{"formula": "2H-tungsten diselenide", "case": "(Nb_W + V_Se) complex, 2H polytype, at the measured lattice, charge -1, atom: Nb with 5 Se at 2.54 to 2.57 Å and 4 W at 3.11 to 3.27 Å, part of the defect", "xc": "PBEsol ΔSCF on r2SCAN geometries", "remark": "such values missed their lab check, which had only other elements", "core-level Nb 3d binding-energy shift (relative to Nb on W's site at charge -1) [eV]": 0.08}